DFT results

LaAg3Zn2 [P6/mmm]; r²SCAN; electronic density of states near the Fermi level (within about 0.4 eV) 0.533 states/eV per atom
ordered SnSi2.5Ge0.5C3 [R3m], C-site B (site 6 of 6), dopant: B, 5.56%; r²SCAN; electronic density of states near the Fermi level (within about 0.4 eV) 0.070 states/eV per atom
Ir7NiSn3Ge [Cm]; HSE; electronic density of states near the Fermi level (within about 0.4 eV) 0.393 states/eV per atom
Sr2IrGaO6 [C2/m]; vdW-DF2; electronic density of states near the Fermi level (within about 0.4 eV) 0.515 states/eV per atom; spin polarisation near the Fermi level -17.93 %; max. atomic spin moment ms 0.642 μB
ScZrIrAg [F-43m], neutral Sc antisite on the Ag site, 32 atoms per supercell; r²SCAN; electronic density of states near the Fermi level (within about 0.4 eV) 0.790 states/eV per atom
AuCuIn2Sn4 [P3m1], neutral In antisite on the Sn site (next to 3 Cu), 32 atoms per supercell; r²SCAN; electronic density of states near the Fermi level (within about 0.4 eV) 0.440 states/eV per atom
Ta3WS6Se2 [Imm2]; LDA; electronic density of states near the Fermi level (within about 0.4 eV) 0.533 states/eV per atom
TaNb2Mo3 [P4/mmm]; HSE; electronic density of states near the Fermi level (within about 0.4 eV) 0.629 states/eV per atom